First-principles data

| Compound | System | Theory | Remark | Mean N-Mo ICOHP for added N bonded to 4 Mo [eV] | Mean ICOBI per N–Mo bond, added N with 4 Mo neighbours |
|---|---|---|---|---|---|
| N-adsorbed Mo(211) (θ = 4.1 N/nm², initially adsorbate-free surface) | 0.97 nm^2 surface supercell | r2SCAN+rVV10 | a rebuilt layer, which a real surface needn't reach; from a provisional projection; r2SCAN+rVV10's magnetism here may be an artefact | -4.29 | 0.63 |